According to WC, Ca4ZnCdSi2 (#123) (remark: doubtful: it includes the strain energy of another functional's geometry) has an energy of mixing from Ca2ZnSi and Ca2CdSi in the Fm-3m structure of 0.868 meV/atom.